With BEEF-vdW, on RPBE's structures, we obtain for a (100)-oriented surface of AgMg₈Cd₇Te₁₆ (Pm) a ΔE_ads of Cl* (DFT, BEEF-vdW) of -0.43 eV.

With BEEF-vdW, on RPBE's structures, we obtain for a (111)-oriented surface of RuAl₆ (Cmcm) (slab: large) a ΔE_ads of Cl* (DFT, BEEF-vdW) of -1.83 eV, a BEEF-vdW adsorption energy of OH of -1.78 eV and a BEEF-vdW adsorption energy difference E_ads(Cl) − E_ads(OH) of -0.05 eV.